Computed values

non-polar orthorhombic (Pbcn) HfO2 with La on 12.5% of the cation sites and compensating vacancies on 3.12% of the O sites, with the dopants filling adjacent cation planes in turn, normal to the polar phase's b axis, Hf28La4O62 supercell, zero stress; r2SCAN+rVV10; effective coordination number of La: 6.7; average first-shell bond length of La: 2.418 angstrom; effective coordination number of Hf: 5.7; average first-shell bond length of Hf: 2.087 angstrom; effective coordination number of O: 2.8; average first-shell bond length of O: 2.104 angstrom
tetragonal polymorph of Hf0.5Zr0.5O2 (P42/nmc) with 6.25% of its cation sites taken by La and 3.12% by W, cell and ions relaxed to zero stress, single Zr15Hf14La2WO64 SQS cell; r2SCAN+rVV10; effective coordination number of La: 7.8; average first-shell bond length of La: 2.418 angstrom; effective coordination number of Hf: 6.6; average first-shell bond length of Hf: 2.134 angstrom; effective coordination number of Zr: 6.7; average first-shell bond length of Zr: 2.155 angstrom
monoclinic P21/c Hf0.5Zr0.5O2 co-doped with La (12.5%) and Mo (6.25%) on the cation sublattice, cell and ions relaxed to zero stress, single Hf13Zr13La4Mo2O64 SQS cell; r2SCAN+rVV10 (remark: the monoclinic phase is strongly distorted); effective coordination number of La: 6.8; average first-shell bond length of La: 2.398 angstrom; effective coordination number of Hf: 6.1; average first-shell bond length of Hf: 2.110 angstrom; effective coordination number of Zr: 6.1; average first-shell bond length of Zr: 2.126 angstrom
polar orthorhombic ZrO2 (space group 29) with cation-site La at 6.25% and compensating O vacancies on 1.56% of the O sublattice, in-plane lattice fixed to the polar phase's (001) plane at +3% biaxial strain, most stable orientation of this phase, one Zr30La2O63 special quasirandom structure; r2SCAN+rVV10; effective coordination number of La: 6.5; average first-shell bond length of La: 2.414 angstrom; effective coordination number of Zr: 6.3; average first-shell bond length of Zr: 2.148 angstrom; effective coordination number of O: 3.2; average first-shell bond length of O: 2.154 angstrom